formula, method, result, expt.
F-43m ZnS(110) on Fm-3m BaO(100), r²SCAN+rVV10 with HSE06 band edges, valence band offset Ev(ZnS) − Ev(BaO) -0.747 eV; conduction band offset Ec(ZnS) − Ec(BaO) -0.570 eV, -
"AgGaS2(101) grown on InGaAs2(100) [zincblende (110)], coincidence cell 4", r²SCAN+rVV10 with HSE06 band edges, valence band offset Ev(AgGaS2) − Ev(InGaAs2) -0.794 eV; conduction band offset Ec(AgGaS2) − Ec(InGaAs2) 0.918 eV, -
Cm AlGa3N4(010) [wurtzite (11-20)] on F-43m ZnSe(110), r²SCAN+rVV10 with HSE06 band edges, valence band offset Ev(AlGa3N4) − Ev(ZnSe) -0.580 eV; conduction band offset Ec(AlGa3N4) − Ec(ZnSe) 0.811 eV, -
Zn2PN3(100) grown on MgNb2O6(100), r²SCAN+rVV10 with HSE06 band edges, valence band offset Ev(Zn2PN3) − Ev(MgNb2O6) 2.31 eV; conduction band offset Ec(Zn2PN3) − Ec(MgNb2O6) 1.34 eV, -
Y2GeO5(10-1) grown on monoclinic ZrO2(11-1), r²SCAN+rVV10 with HSE06 band edges, valence band offset Ev(Y2GeO5) − Ev(ZrO2) -0.485 eV; conduction band offset Ec(Y2GeO5) − Ec(ZrO2) 0.175 eV, -
HgCdO2(100) grown on ZnO(10-10), r²SCAN+rVV10 with HSE06 band edges, valence band offset Ev(HgCdO2) − Ev(ZnO) 0.320 eV; conduction band offset Ec(HgCdO2) − Ec(ZnO) -0.351 eV, -
"Fm-3m BaO(100) on F-43m BeTe(100), fit 2", r²SCAN+rVV10 with HSE06 band edges, valence band offset Ev(BaO) − Ev(BeTe) -2.18 eV; conduction band offset Ec(BaO) − Ec(BeTe) -1.34 eV, -
"hexagonal Si3N4(11-20) grown on SrTiO3(100), coincidence cell 2", r²SCAN+rVV10 with HSE06 band edges, valence band offset Ev(Si3N4) − Ev(SrTiO3) -1.68 eV; conduction band offset Ec(Si3N4) − Ec(SrTiO3) 0.771 eV, -
Fm-3m RbI(100) on Pm-3m RbAu(100), r²SCAN+rVV10 with HSE06 band edges, valence band offset Ev(RbI) − Ev(RbAu) -2.54 eV; conduction band offset Ec(RbI) − Ec(RbAu) 1.89 eV, -
NaF(100) grown on OsAs2(101), r²SCAN+rVV10 with HSE06 band edges, valence band offset Ev(NaF) − Ev(OsAs2) -4.77 eV; conduction band offset Ec(NaF) − Ec(OsAs2) 2.81 eV, -
Immm Na2PtO2(011) on R-3c Al2O3(01-12), r²SCAN+rVV10 with HSE06 band edges, valence band offset Ev(Na2PtO2) − Ev(Al2O3) 2.97 eV; conduction band offset Ec(Na2PtO2) − Ec(Al2O3) -2.04 eV, -
Fm-3m CdF2(111) on Fm-3m CaF2(111), r²SCAN+rVV10 with HSE06 band edges, valence band offset Ev(CdF2) − Ev(CaF2) 0.291 eV; conduction band offset Ec(CdF2) − Ec(CaF2) -3.98 eV, "the interface of CaF2 with CdF2: conduction band offset = 2.9 eV (CaF2's edge is the higher, film, on Si(111), XPS)"
NaN3(11-20) grown on BaSnF6(11-20), r²SCAN+rVV10 with HSE06 band edges, valence band offset Ev(NaN3) − Ev(BaSnF6) 4.88 eV; conduction band offset Ec(NaN3) − Ec(BaSnF6) 2.36 eV, -
"Ge(110) grown on CuInS2(101), coincidence cell 2", r²SCAN+rVV10 with HSE06 band edges, valence band offset Ev(Ge) − Ev(CuInS2) 0.810 eV; conduction band offset Ec(Ge) − Ec(CuInS2) 0.293 eV, -
Ca2Ta2O7(110) grown on cubic ZrO2(110), r²SCAN+rVV10 with HSE06 band edges, valence band offset Ev(Ca2Ta2O7) − Ev(ZrO2) 0.848 eV; conduction band offset Ec(Ca2Ta2O7) − Ec(ZrO2) -0.435 eV, -
Ba3TiS5(001) grown on CuGaO2(01-12), r²SCAN+rVV10 with HSE06 band edges, valence band offset Ev(Ba3TiS5) − Ev(CuGaO2) 0.483 eV; conduction band offset Ec(Ba3TiS5) − Ec(CuGaO2) 0.246 eV, -